SG4 run on MgLa₂HfO₆, slab model of the (11-20) surface, about 11 Å thick, with Se for the outermost O finished: computed band gap = 2.77 eV
HSE12 run on MnPd2O6 (P-31m), sheet, 2 layers finished: computed band gap = 3.38 eV
HSE06 run on YCu2Ga2 (P4/nmm), (100) surface, 6.1 Å film finished: computed band gap = 0.00 eV
vdW-DF-cx+U+SOC run on Mg₂ZnNiO₄ (Cmmm) (remark: not the ground state) finished: computed band gap = 2.79 eV
HSE06 run on AgLiCdSiS₄ (I-4) finished: computed band gap = 2.90 eV
HSE06 run on CaTl₂Br₄ (C2/m), (001) slab, 15.8 Å film finished: computed band gap = 4.41 eV
HSE06 run on BaB₆ (Pm-3m) finished: computed band gap = 0.39 eV
LDA run on Bi₂In₂Te₃S₃ (Pm) finished: computed band gap = 0.24 eV